Computed values

[transition-state theory on rev-vdW-DF2//r2SCAN+rVV10] a-HfO2 with an OH site density of 6.7 sites/nm², reaction [C4H10O3Si]H* + Hf(NMe2)4 → [C4H10O3Si]Hf(NMe2)3* + HNMe2 (Hf(NMe2)4 = tetrakis(dimethylamido)hafnium) at a full inhibitor layer of butyltrihydroxysilane (bound by Si(nBu)(OH)3 + OH* → SiC4H11O3* + H2O; 4.2 per nm²), supercell area 1.19 nm², p_gas = 10 Pa (remark: not checked against measurements; one patch of a glass that a learned potential made; the reference layer relaxed to a lower form; with estimated vibrations): log10(net TOF / s⁻¹) at 150 °C, without competing reactions = -4.3, log10(net TOF / s⁻¹) at 250 °C, without competing reactions = -4.6, log10(net TOF / s⁻¹) at 350 °C, without competing reactions = -4.8